First-principles data

At the r2SCAN+rVV10 level, Ga2SnO3 (space group P-1) shows a net magnetic moment of 0.0 μB per atom.